formula & functional & result \\
\hline
Pd in place of one Rh atom 2.2 Å below the Rh(111) surface & rev-vdW-DF2 & height of Pd above the clean surface's top atoms -2.16 Å; displacement of Pd from the lattice site 0.01 Å; distance from Pd to the nearest Rh 2.69 Å; Bader charge of Pd -0.05 e; largest displacement of a host atom 0.03 Å \\
substitutional Pd at the Co site 0.1 Å below the Co/Si-terminated CoSi(100) surface & rev-vdW-DF2 & height of Pd above the clean surface's top atoms 0.19 Å; displacement of Pd from the lattice site 0.25 Å; distance from Pd to the nearest Si 2.42 Å; distance from Pd to the nearest Co 2.78 Å; Bader charge of Pd -0.64 e; largest displacement of a host atom 0.14 Å \\